Q: What does PET-OMat-S+D3(BJ) (machine-learned potential) give for ordered MgS0.25Se0.5Te0.25 (Pm)?
A: The formation energy is -1.2 eV/atom.

Q: What does r2SCAN give for LaSi2TaO8 (I-4m2)?
A: The cell volume per atom is 12 Å³ per atom.